Crystal & Space group & Case & Functional & Remark & Result \\
\hline
Ti-Sn compound Ti$_{2}$Sn & P6$_{3}$/mmc & (0001) biaxial strain, ε = -0.5% & GGA-PBE & doubtful & average DOS within approximately ±0.2 eV of the Fermi level 0.592 states/eV per atom \\
Sn$_{3}$Pb$_{3}$Si$_{2}$ (tin lead silicide) & Pmm2 & - & r²SCAN & - & average DOS within approximately ±0.2 eV of the Fermi level 0.161 states/eV per atom \\
CoAuSi2 & Pmn21 & -1.2% uniaxial strain along [100] & GGA-PBEsol & - & average DOS within approximately ±0.2 eV of the Fermi level 0.367 states/eV per atom \\
PbNbO$_{3}$ (lead niobium oxide) & Pm$\bar{3}$m & - & AM05 & - & average DOS within approximately ±0.2 eV of the Fermi level 0.391 states/eV per atom \\
WTiS$_{2}$Se$_{2}$ & P3m1 & - & LDA & doubtful & average DOS within approximately ±0.2 eV of the Fermi level 0.219 states/eV per atom \\
Pd-Ni-Zn compound PdNiZn$_{2}$ & P4/mmm & under uniaxial strain of +1.6% in the [110] direction & TPSS & - & average DOS within approximately ±0.2 eV of the Fermi level 0.382 states/eV per atom; average electron speed at the Fermi level 6.263 10⁵ m/s \\
AlBiPd2V4 & Cm & fixed Mn4Pd2AlBi cell & GGA-PBEsol & - & average DOS within approximately ±0.2 eV of the Fermi level 1.074 states/eV per atom; spin polarization near the Fermi level -11.33 %; largest local magnetic moment (spin contribution) 0.423 μ_B \\
ZrSnSe2Te2 & P-6m2 & at 3 GPa & GGA-PBE & - & average DOS within approximately ±0.2 eV of the Fermi level 0.429 states/eV per atom \\
ordered W$_{0.5}$Mo$_{0.5}$N & P$\bar{3}$m1 & - & GGA-PBEsol & - & average DOS within approximately ±0.2 eV of the Fermi level 0.431 states/eV per atom; average electron speed at the Fermi level 7.461 10⁵ m/s \\
Rh-Co compound RhCo & R$\bar{3}$m & (11$\bar{2}$0) biaxial strain, ε = -1% & GGA-PBEsol & - & average DOS within approximately ±0.2 eV of the Fermi level 1.278 states/eV per atom; average electron speed at the Fermi level 3.494 10⁵ m/s; spin polarization near the Fermi level -13.40 %; largest local magnetic moment (spin contribution) 1.643 μ_B; E(ε) − E(0) 4.179 meV/atom; mean in-plane stress σ$_{∥}$ (positive = tensile) -5.340 GPa \\
Mn$_{2}$SbP$_{2}$ & P6$_{3}$/mmc & - & vdW-DF2 & - & average DOS within approximately ±0.2 eV of the Fermi level 0.554 states/eV per atom; spin polarization near the Fermi level -29.87 %; largest local magnetic moment (spin contribution) 2.193 μ_B \\
RbLaRu2O6 & P4/mmm & - & LDA & - & average DOS within approximately ±0.2 eV of the Fermi level 0.728 states/eV per atom; largest local magnetic moment (spin contribution) 0.000 μ_B \\
cubic tantalum monocarbide & - & +3% axial strain along [001] at fixed cross-section & LDA & - & average DOS within approximately ±0.2 eV of the Fermi level 0.328 states/eV per atom; average electron speed at the Fermi level 9.227 10⁵ m/s \\
InGa$_{4}$P$_{2}$Sb$_{3}$ & R3m & +1.5% (0001) biaxial strain, out-of-plane dimension fixed & GGA-PBEsol & - & average DOS within approximately ±0.2 eV of the Fermi level 0.036 states/eV per atom; E(ε) − E(0) 4.799 meV/atom; mean in-plane stress σ$_{∥}$ (positive = tensile) 2.007 GPa \\
CsCl-type LiPd & Pm-3m & - & GGA-PBEsol & - & average DOS within approximately ±0.2 eV of the Fermi level 0.349 states/eV per atom; average electron speed at the Fermi level 7.355 10⁵ m/s \\
Pd$_{6}$GeSi$_{2}$ & P$\bar{6}$2m & under uniaxial strain of +1% in the [11$\bar{2}$0] direction & GGA-PBEsol & - & average DOS within approximately ±0.2 eV of the Fermi level 0.224 states/eV per atom; E(ε) − E(0) 0.446 meV/atom; σ (uniaxial, tension positive) 0.969 GPa \\